Calculated properties

TiZr2NbSi4 (space group No. 47), under biaxial strain of +2.4% in the (001) plane | PBEsol | longest center-to-vertex distance in the Si coordination polyhedron 3.059 Å | (001) out-of-plane strain -2.264 %
Nb3WO8 (space group No. 12), under biaxial strain of -2.25% in the (001) plane, other dimensions fixed | WC | calculated VBM–CBM gap 0.00 eV
AlAg (space group No. 65) | r²SCAN+rVV10 | DOS near E_F (about ±0.2 eV) 0.243 states/eV per atom | Fermi-surface average of v_F 10.62 10⁵ m/s
Y3C2I (space group No. 164) | r²SCAN | conduction-band effective mass 0.42 m0
Ga4Sb3Bi (space group No. 215) | PBE | formation enthalpy -0.13 eV per atom
A15 trivanadium silicide (space group No. 223), under biaxial strain of +3% in the (001) plane | revPBE | calculated VBM–CBM gap 0.00 eV [observed: unstrained V3Si (Pm-3n): band gap = 0 eV (a metal, no gap)]
CdMnS2 (space group No. 8), uniaxially strained by +2.4% along [100] | PBEsol | volume per atom 23.0 Å^3/atom
Al4N3P (space group No. 187) | vdW-DF | conduction-band effective mass 0.23 m0